r2SCAN+SOC gives holes in MgCdSi2P4 (space group I-4) a Seebeck coefficient α for a doping density of 1e+18/cm³ at 600 K of 729 uV/K, a Seebeck coefficient α for a doping density of 1e+19/cm³ at 600 K of 532 uV/K, a Seebeck coefficient α for a doping density of 1e+20/cm³ at 600 K of 340 uV/K and a Seebeck coefficient α for a doping density of 1e+21/cm³ at 600 K of 162 uV/K.

HSE06+SOC predicts that holes in CaIn2S4 (space group Cccm) has a Seebeck coefficient α for a doping density of 1e+18/cm³ at 600 K of 673 uV/K, a Seebeck coefficient α for a doping density of 1e+19/cm³ at 600 K of 475 uV/K, a Seebeck coefficient α for a doping density of 1e+20/cm³ at 600 K of 281 uV/K and a Seebeck coefficient α for a doping density of 1e+21/cm³ at 600 K of 111 uV/K.

HSE06+SOC predicts that holes in CaAu2(SO4)4 (space group No. 12) (remark: The holes are so heavy that they may hop rather than move in bands, which the calculation assumes) has a Seebeck coefficient α for a doping density of 1e+18/cm³ at 600 K of 805 uV/K, a Seebeck coefficient α for a doping density of 1e+19/cm³ at 600 K of 606 uV/K, a Seebeck coefficient α for a doping density of 1e+20/cm³ at 600 K of 408 uV/K and a Seebeck coefficient α for a doping density of 1e+21/cm³ at 600 K of 205 uV/K.

HSE06+SOC predicts that holes in SnNb2O6 (space group No. 15) has a Seebeck coefficient α for a doping density of 1e+18/cm³ at 600 K of 622 uV/K, a Seebeck coefficient α for a doping density of 1e+19/cm³ at 600 K of 424 uV/K, a Seebeck coefficient α for a doping density of 1e+20/cm³ at 600 K of 231 uV/K and a Seebeck coefficient α for a doping density of 1e+21/cm³ at 600 K of 70 uV/K.

r2SCAN+SOC gives electrons in Ca5P8 (space group C2/m) a Seebeck coefficient α for a doping density of 1e+18/cm³ at 600 K of -632 uV/K, a Seebeck coefficient α for a doping density of 1e+19/cm³ at 600 K of -434 uV/K, a Seebeck coefficient α for a doping density of 1e+20/cm³ at 600 K of -241 uV/K and a Seebeck coefficient α for a doping density of 1e+21/cm³ at 600 K of -74 uV/K.

r2SCAN+SOC predicts that electron carriers in Al2SiS (space group No. 122) has a Seebeck coefficient α for a doping density of 1e+18/cm³ at 600 K of -530 uV/K, a Seebeck coefficient α for a doping density of 1e+19/cm³ at 600 K of -334 uV/K, a Seebeck coefficient α for a doping density of 1e+20/cm³ at 600 K of -161 uV/K and a Seebeck coefficient α for a doping density of 1e+21/cm³ at 600 K of -56 uV/K.

r2SCAN+SOC gives holes in ordered Sb2Se2.625S0.375 (space group No. 2) (remark: The undoped crystal's own electrons and holes change the coefficient by 10 μV/K or more up to 10¹⁸ per cm³ at 900 K, and the second set's often at heavier doping and lower temperature too. Those values hang on the gap, and on giving electrons and holes the same relaxation time. r2SCAN usually makes a gap too narrow) a Seebeck coefficient α for a doping density of 1e+18/cm³ at 600 K of 644 uV/K, a Seebeck coefficient α for a doping density of 1e+19/cm³ at 600 K of 446 uV/K, a Seebeck coefficient α for a doping density of 1e+20/cm³ at 600 K of 248 uV/K and a Seebeck coefficient α for a doping density of 1e+21/cm³ at 600 K of 61 uV/K.

HSE06+SOC predicts that electron carriers in La6Al2GeS14 (space group No. 143) has a Seebeck coefficient α for a doping density of 1e+18/cm³ at 600 K of -663 uV/K, a Seebeck coefficient α for a doping density of 1e+19/cm³ at 600 K of -465 uV/K, a Seebeck coefficient α for a doping density of 1e+20/cm³ at 600 K of -272 uV/K and a Seebeck coefficient α for a doping density of 1e+21/cm³ at 600 K of -93 uV/K.